DyMn$_{2}$Si$_{2}$ (space group I4/mmm) by PBEsol → volume 15.0 Å³/atom
ordered GeS$_{0.25}$Te$_{0.75}$ (space group Cm) by PBE → shear modulus (Hill average) 20.96 GPa, Young's modulus (Hill average) 51.39 GPa, Poisson's ratio (Hill average) 0.226
(110) ZrTi$_{2}$N$_{3}$ surface (space group I4/mmm), 8.8 Å thick film by LDA → theoretical band gap 0.00 eV
(100) BiPO$_{4}$ surface (space group Cmcm), 10.5 Å thick film by PBEsol → surface energy 0.44 J/m2
InN, (110) surface slab, approx. thickness 8 Å, Al instead of the outermost In by PBEsol → density of states within about 0.2 eV of the Fermi level 0.242 states/eV per atom
(11-20) MgPbCSe surface (space group R3m), 5.9 Å thick film by PBE (remark: doubtful: the cells may differ in a second way, such as a distortion that only some of them made, so their differences needn't come from the stated change) → ionization potential 4.33 eV
PtNiSi2, (010) film, about 12 Å thick (on the ordered crystal's own axes), with Co for the outermost Pt by PBEsol → mean distance to the nearest neighbour 2.259 Å, height between the outermost atoms 9.659 Å, distance from a replaced site to the nearest atom of the rest of the film 2.208 Å
(10-10) hexagonal close-packed Pd surface, 7.1 Å thick film by PBEsol → density of states within about 0.4 eV of the Fermi level 1.722 states/eV per atom